When an O dangling bond (backed by one Al) with added H near the interface of amorphous Al2O3 on monolayer WSe2 (1.0 Å into the amorphous Al2O3 from interface 2) is calculated with r²SCAN+rVV10 (remark: one site in one model; a nearby site is lower; a lower state of another sort isn't counted; includes a wider rearrangement of the stack; the defect moves or rebonds away from this site; a lower structure may be missing; not checked against measurements), the ΔE of passivation with a H2 molecular reference at E_F = E_midgap(1L WSe2), negative = exothermic is -1.51 eV. When a shorted capacitor of polar (Pca21) Hf0.5Zr0.5O2 (001) between Si-ended CoSi2(001) electrodes (8 cation planes thick, ordered alloy, fluorite-type CoSi2 strained to fit the film, abrupt single-domain model, polarization counted from cubic fluorite, with 1/2 O removed for each outermost cation at its top interface, polarized toward the top interface, planes counted from the interface that the polarization points away from) is calculated with r²SCAN+rVV10 (remark: not checked against measurements; the electrode is strained by up to 5.1%), the out-of-plane polar cation–anion displacement in cation layer 2 is 0.28 Å, the out-of-plane polar cation–anion displacement in cation layer 3 is 0.28 Å, the out-of-plane polar cation–anion displacement in cation layer 4 is 0.28 Å, the out-of-plane polar cation–anion displacement in cation layer 5 is 0.28 Å, the out-of-plane polar cation–anion displacement in cation layer 6 is 0.29 Å and the out-of-plane polar cation–anion displacement in cation layer 7 is 0.28 Å. We ran PBE0-D3(BJ)//ωB97X-D3(BJ) on the gas-phase dissociative electron attachment e⁻ + NbCl4(NEtMe) → NbCl3(NEtMe)⁻ + Cl (remark: not checked against measurements) and found that its thermochemical threshold E_th(0 K) is 1.44 eV. When V_N near the Si3N4/GaN(1-100) interface (2.5 Å into the amorphous Si3N4 from interface 2, at a site bonded to 3 Si) is calculated with hybrid DFT (HSE06) (remark: one site in one model; this method missed its lab check), the energy of the +1/0 transition level relative to the valence-band edge of GaN is 3.09 eV, the depth of the (+1/0) level below the GaN conduction band minimum is 0.12 eV, the defect level (+1/0) above E_V of a-Si3N4 is 2.12 eV and the E_C − E_t (+1/0, a-Si3N4) is 2.32 eV. When a single Ni adatom on Cu(100) under 3% of biaxial tension is calculated with transition-state theory on RPBE with r²SCAN+rVV10's prefactor (remark: not checked against measurements), the site-to-site jump frequency per path along the easiest direction at 25 °C is 0.14 s⁻¹, the site-to-site jump frequency per path along the easiest direction at 100 °C is 73 s⁻¹, the site-to-site jump frequency per path along the easiest direction at 250 °C is 90000 s⁻¹ and the site-to-site jump frequency per path along the easiest direction at 400 °C is 4.7e+06 s⁻¹. When a single N2 molecule on free-standing 1H-WS2 monolayer with a nearest top-bottom pair of S vacancies is calculated with r²SCAN+rVV10 (remark: r2SCAN+rVV10 missed its lab check on the few such cases measured; one such state, which may not be the lowest), the reaction energy for dissociative chemisorption from the gas phase is -2.50 eV. We ran HSE06 on r²SCAN+rVV10 geometries on Y-doped t-HfO2 (P42/nmc, 12.5% cation substitution, 3.12% of O sites vacant for charge compensation, dopants filling successive cation planes normal to the polar-phase c axis) (stress-free, Hf28Y4O62 cell) (remark: not checked against measurements; the tetragonal cell is distorted, and is tetragonal only on average) and found that its computed bandgap (counting any defect levels) is 5.96 eV. When gaseous TiOCl (name: chlorooxotitanium) is calculated with binary-encounter-Bethe (BEB) theory on G0W0 levels//ωB97X-D3(BJ) (remark: not checked against measurements), the total electron impact ionisation cross-section at 70 eV is 9.19 Å², the total electron impact ionisation cross-section at 100 eV is 9.04 Å², the total electron impact ionisation cross-section at 200 eV is 7.35 Å², the total electron impact ionisation cross-section at 500 eV is 4.42 Å² and the total electron impact ionisation cross-section at 1000 eV is 2.71 Å².